1. intermetallic HfZr₂Pd [No. 63]: DFT (r2SCAN) Fermi velocity 2.35 10⁵ m/s
2. Ti3Al [P63/mmc]: DFT (r2SCAN) Fermi velocity 2.53 10⁵ m/s
3. intermetallic Ti₂Ni₂In [No. 127]: DFT (r2SCAN) Fermi velocity 3.55 10⁵ m/s